First-principles data

We ran DFT (LDA) on Ag3Ga (R-3m) and found that its density of states within about 0.4 eV of the Fermi energy is 0.328 states/eV per atom.